DFT results

Ca₄Sb₂S [I4̄2d]; r2SCAN+rVV10 and r2SCAN; square of the largest thickness-shear coupling factor k: 10.6 %; maximum e31,f: 1.52 C/m²; largest piezoelectric energy harvesting (PEH) figure of merit: 6.4 GPa
melilite-type Sr₂ZnGe₂OS₆; r2SCAN; square of the largest thickness-shear coupling factor k: 1.7 %; maximum e31,f: 0.20 C/m²; largest piezoelectric energy harvesting (PEH) figure of merit: 0.5 GPa
CaO₂ [Pna2₁]; r2SCAN; square of the largest thickness-shear coupling factor k: 0.4 %; maximum e31,f: 0.11 C/m²; largest piezoelectric energy harvesting (PEH) figure of merit: 0.14 GPa
CuAu-ordered InGaP₂ [P4̄m2]; r2SCAN; square of the largest thickness-shear coupling factor k: 0.1 %; maximum e31,f: 0.09 C/m²; largest piezoelectric energy harvesting (PEH) figure of merit: 0.1 GPa